Calculated properties

Substitutional Sn on the Y site in C-type Y2O3 (charge 0, spin 1/2, on the Y site with 6 O at a mean 2.28 Å, about S6 symmetry, nucleus: Y with 6 O at 2.28 to 2.29 Å, 5.3 Å from the atom with the most spin, mean of 6 alike) was studied in DD-PBE0 on HSE06 geometries (remark: this charge is never the stable one; the isotropic part lacks core polarization), where its ⁸⁹Y isotropic hyperfine coupling constant equals -1.72 MHz and its ⁸⁹Y uniaxial hyperfine constant (A∥ − a_iso)/2 equals -0.05 MHz.